First-principles data

Calculations on the reaction [C4H10O2Si]H* + Hf(NMe2)4 → [C4H10O2Si]Hf(NMe2)3* + HNMe2 (Hf(NMe2)4 = tetrakis(dimethylamido)hafnium) at a full inhibitor layer of butyltrihydroxysilane (bound by Si(nBu)(OH)3 + H* → SiC4H11O2* + H2O; 2.8 per nm²), less one molecule per cell, on amorphous SiO₂ with 4.1 OH/nm² (10 Pa gas pressure, 1.45 nm² cell) with transition-state theory on HSE06-D3(BJ)//r²SCAN+rVV10 (remark: not checked against measurements; from a constrained structure, not a true saddle; one patch of a glass that a learned potential made; the slab has a lower form; with estimated vibrations) yield a log10 of the net rate per site in s⁻¹, ignoring competing reactions (150 °C) of 4.1, a log10 of the net rate per site in s⁻¹, ignoring competing reactions (250 °C) of 3.4 and a log10 of the net rate per site in s⁻¹, ignoring competing reactions (350 °C) of 2.1.